1. yavapaiite-type BaMo(PO4)2: DFT-r2SCAN magnetic moment 0.0 μB/atom
2. MgPd3 (Imm2, No. 44): DFT-r2SCAN bulk modulus B_0 142 GPa
3. IrTe2 (P-3m1), (0001) surface: rev-vdW-DF2 E_surf 0.4 J/m²
4. ScIn23Al8P32 (P-42m, No. 111): r²SCANh computed band gap with SOC 2.28 eV, D_calc 4.18 g/cm^3, signed distance to the hull of all other phases (positive above) 31 meV per atom
5. TiRhSi (Pnma, No. 62): DFT-r2SCAN mean atomic volume 14 Å³ per atom
6. Pb3Ti2O7 (Cmc2_1, No. 36): r²SCAN+rVV10 G 15 GPa, elastic modulus 43 GPa
7. wolframite-type MnMoO4: DFT-r2SCAN magnetic moment 0.0 μB/atom
8. Er5In2Sb2 (Cmce, No. 64): r²SCAN+rVV10 elongation of the Wulff polyhedron 1.02, flatness of the equilibrium crystal shape 1.232, area fraction of the dominant facet family in the Wulff shape 26 %, weighted surface energy of the Wulff shape 1.19 J/m², formation energy of a 5-nanometer particle -0.668 eV per atom, degree of sphericity of the equilibrium crystal habit 0.94